HISS+SOC run on Na4TlI5 (space group Immm), (010) surface, 13.2 Å film (remark: doubtful: the step to a band edge, which was taken from another method's bands, may not hold here) finished: theoretical E_gap = 3.87 eV